Calculated properties

BaCdOS in P63mc, (11-20) surface, 10.4 Å film
functional: PBEsol
IP: 4.62 eV

OSrTeZn in P6₃mc, (11-20) face, 8.3 Å film
functional: HSE06
E_vac − E_CBM: 2.01 eV

CuInS₂ (copper indium sulfide) in Pna2₁, (010) face, 3.9 Å film
functional: HISS
theoretical direct band gap: 2.720 eV
experiment: bulk CuInS2 (chalcopyrite, I-42d): band gap 1.5 eV

Na₂O₆Si₂Zn in Fdd2, Se on the O site (SeO) (site 2 of 3), 1 in 24
functional: HSE06
theoretical largest Eg near the Fermi energy: 4.490 eV
theoretical HOMO-LUMO gap: 4.490 eV

zirconium titanium tin oxide Zr₄Ti₃SnO₁₆ in Pmm2
functional: HSE06
theoretical band gap Eg: 3.48 eV

Cd₂HgS₂Te in I-4m2, (100) face, 10.8 Å film
functional: HSE06
theoretical band gap Eg: 1.51 eV

intermetallic Ir₄Rh₃ in Fmmm
functional: r2SCAN+SOC
theoretical band gap Eg: 0.00 eV

barium silver vanadium telluride BaAgVTe₃ in P2₁/m, (010) face, 8.5 Å film
functional: PBEsol+DMFT
maximum dynamically screened moment of a d shell in the paramagnetic state: 2.964 μB
highest instantaneous on-site magnetic moment of the d electrons: 3.158 μB

hafnium titanium platinum selenide HfTiPt₂Se₈ in C2, two-dimensional (2D) nanosheet, 2 layers
functional: HSE06+D3(BJ)
remark: doubtful: the k-points may have missed a band edge, or a crossing of bands
theoretical band gap Eg: 1.29 eV

intermetallic La₄YGa₅ in P4/mmm, (110) face, 5.2 Å film
functional: HSE06
remark: doubtful: it includes the strain energy of another functional's geometry
surface energy γ: 0.88 J m-2

intermetallic CoNi₃Cu₁₀ in C2
functional: EAM (force field)
S-wave velocity of the polycrystalline material: 2.620 km/s
θD from elastic constants: 384.9 K

intermetallic Y₃Rh₂Au₃ in P-62m, (10-10) face, 18.5 Å film
functional: PBEsol
density of states N(E) averaged over approximately EF ± 0.2 eV: 0.452 states/eV per atom